Simulation summary

Task: estimate the DFT-PBE result for a freestanding sheet of NbS<sub>2</sub> (niobium sulfide) (isotropic in-plane strain of +3%).
Answer: work function 5.34 eV

Q: What does DFT (LDA) give for a sheet of HfTiSe4 (+4% uniaxial strain along a shortest lattice vector, other dimensions held)?
A: The work function is 5.56 eV.

Q: What does DFT (LDA) give for a freestanding sheet of MoSSe (remark: doubtful)?
A: The work function is 4.64 eV.

Task: estimate the DFT-PBE result for a sheet of TiBr3 (-0.75% uniaxial strain along a shortest lattice vector).
Answer: work function 4.84 eV